Computed values

SrPbP (P4/nmm, tetragonal), at 1.5 GPa
functional: r2SCAN+SOC
theoretical energy gap: 0.00 eV

Au2In (I4/mcm, tetragonal)
functional: HSEsol
theoretical energy gap: 0.00 eV

Hf3S4Se2 (P3m1, trigonal)
functional: SOGGA11
theoretical energy gap: 0.86 eV

La4PAsSb2 (P2/m), +0.5% uniaxial strain along [001]
functional: HISS+SOC
theoretical energy gap: 0.00 eV

V3Ru (Cmcm), on the lattice of Ti3Ru
functional: mBEEF
theoretical energy gap: 0.00 eV

Ag3In (P6_3/mmc, hexagonal)
functional: HSEsol+SOC
theoretical energy gap: 0.00 eV

AgInTe2 (I-42d, tetragonal)
functional: M11
theoretical energy gap: 5.04 eV
measured: band gap 1.0 eV (bulk)

CaAgRhH6 (F-43m, cubic)
functional: HSE
theoretical energy gap: 3.35 eV

ordered Sn0.5Ge2.5C (R3m, rhombohedral), biaxially strained by -0.75% in the (0001) plane
functional: GFN1-xTB (tight binding)
theoretical energy gap: 0.00 eV

Ca2Sn3Zn (P1, triclinic)
functional: HISS
theoretical energy gap: 0.00 eV

GaGeO3 (P-31m, trigonal), uniaxially strained by -2.4% along [11-20]
functional: HSE
theoretical energy gap: 4.07 eV

CsRb2InBr4 (P2/m, monoclinic)
functional: DSH
theoretical energy gap: 5.44 eV

Hf4GeSn3 (P-43m)
functional: HSE
theoretical energy gap: 0.38 eV

MgAg2GeSe4 (I-4, tetragonal)
functional: HSE
theoretical energy gap: 1.60 eV

MgZnHf4In6 (C2/m, monoclinic)
functional: HSE
theoretical energy gap: 0.00 eV

Rb2NaRhH6 (P-3m1)
functional: r²SCAN
theoretical energy gap: 3.32 eV

RbSrCO3F (P-6m2), +2% biaxial strain in the (10-10) plane
functional: M06-SX
theoretical energy gap: 6.09 eV

γ′-Co4N, under biaxial strain of +3% in the (111) plane, other dimensions fixed
functional: AM05
theoretical energy gap: 0.00 eV

Ti3Cu4 (I4/mmm), -1% uniaxial strain along [001]
functional: HSE
theoretical energy gap: 0.00 eV

MgGa5 (P-62m, hexagonal)
functional: HSE
theoretical energy gap: 0.00 eV

In4AsPSb2 (Cm, monoclinic)
functional: BEEF-vdW
theoretical energy gap: 0.00 eV

Sr2CN2F2 (P-3m1, trigonal)
functional: HISS
theoretical energy gap: 5.59 eV

K3AgCl4 (Cmmm, orthorhombic)
functional: DD-PBE0
theoretical energy gap: 6.57 eV

In2Ga5Sb7 (R3m, rhombohedral)
functional: HSEsol
theoretical energy gap: 0.42 eV